First-principles data

compound & symmetry & case & functional & remark & result \\
\hline
trigonal In2GaN3 & P3m1 & neutral In vacancy (V_In) (site 1 of 4), 36-atom cell, from the pure elements & GGA-PBEsol & - & defect formation energy 6.22 eV \\
orthorhombic InGa2Al2P5(100) surface & Imm2 & 5.8 Å film & DFT-LDA & - & ionization energy 5.49 eV \\
tetragonal ordered Mg0.5Zn0.5O & P-4m2 & Mg-site Ag (Ag_Mg), 1 in 8 & DFT-LDA & - & lattice constant a 3.254 Å; lattice constant c 4.386 Å; mean distance from the doped site to its 4 nearest neighbours 2.158 Å; change in volume per atom 1.405 % \\
orthorhombic Cd2HgSTe2(010) surface & Imm2 & 6.7 Å film & r²SCAN & - & electron affinity 4.04 eV \\
monoclinic InGa2Se2S & Cm & nanosheet, 1 layer & PET-OMAD-S+D3(BJ) (machine-learned potential) & - & energy of formation -0.45 eV/atom \\
hexagonal TiPdGe & P-62m & - & DFT-LDA & - & density of states within about 0.4 eV of the Fermi level 0.667 states/eV per atom \\
Mg3Se2S & Cmc21 & - & MACE-MPA-0 (machine-learned potential) & - & elastic Debye temperature 279.6 K \\
monoclinic NaLiSb2Se4(010) surface & Cm & 11.5 Å film & SCAN & - & electron affinity 4.42 eV \\
hexagonal MoSiC2 & P6_3mc & Si-site Al (Al_Si), 1 in 8 & GGA-PBE & - & lattice constant a 3.136 Å; lattice constant c 11.12 Å; mean distance from the doped site to its 4 nearest neighbours 2.011 Å; change in volume per atom 0.889 % \\
ScCu3In2O6 & C2/m & neutral In interstitial, 36-atom cell, from the pure elements & r²SCAN & doubtful: it includes the strain energy of another functional's geometry & defect formation energy 3.17 eV \\
monoclinic ordered NiGe0.5Si0.5(010) surface & P2_1/m & 5.1 Å film & RPBE & - & work function 4.18 eV \\
rhombohedral Al2S3 & R-3c & neutral antisite S on the Al sublattice (S_Al), 30-atom cell & GGA-PBEsol & - & mean outward shift of the defect site's first shell of neighbours 0.090 Å; largest shift of a host atom 0.299 Å \\
B19′ NiTi(010) surface & - & 6.0 Å film & GGA-PBEsol & - & density of states within about 0.2 eV of the Fermi level 1.335 states/eV per atom \\
Mo3SeS5 & - & S-site Br (Br_S) (site 1 of 3) in a sheet, 20% Br & HSE & doubtful & work function 3.85 eV \\
Zn3S2Se & Cc & (010) surface, 17.2 Å film & DFT-LDA & - & ionization energy 6.03 eV \\
monoclinic SnGeSi(100) surface & C2/m & 18.7 Å film, hydrogen-capped & PET-OMAD-S (machine-learned potential) & - & surface energy relative to the bulk and H2 molecules 0.428 J/m² \\
rhombohedral SnBiSbTe4 & R3m & nanosheet, 1 layer & rev-vdW-DF2 & - & energy of formation -0.16 eV/atom \\
hexagonal MgPb2 & P-6m2 & Pb-site Sb (Sb_Pb) (next to 6 Mg and 6 Pb), 1 in 16 & GGA-PBEsol & - & lattice constant a 3.483 Å; lattice constant c 15.54 Å; mean distance from the doped site to its 12 nearest neighbours 3.314 Å; change in volume per atom -0.498 % \\
trigonal WMoS3Se & P3m1 & - & DFT-LDA & - & computed widest gap near the Fermi level 0.695 eV; computed gap between filled and empty levels 0.695 eV \\
orthorhombic Ba2SrHfTi2O9 & Cmmm & - & GGA-PBE & - & mean distance from Hf to its 6 nearest neighbours 2.079 Å \\
triclinic ordered Ga0.5Al0.5As & P1 & neutral Al vacancy (V_Al) (site 2 of 3), 24-atom cell & GGA-PBE & doubtful & net spin moment of the cell 0.004 μB; largest spin moment on one atom 0.001 μB \\
monoclinic Hf2ZrS2Se4 & Cm & - & SevenNet-0+D3(BJ) (machine-learned potential) & - & lowest optical phonon at the zone centre (negative if imaginary) 54.35 cm⁻¹ \\
hexagonal TiMoCS(11-20) surface & P-6m2 & 8.0 Å film & GGA-PBEsol & - & density of states within about 0.2 eV of the Fermi level 0.621 states/eV per atom \\
B2 CoAl & Pm-3m & - & PBE+U & - & density of states within about 0.4 eV of the Fermi level 0.361 states/eV per atom \\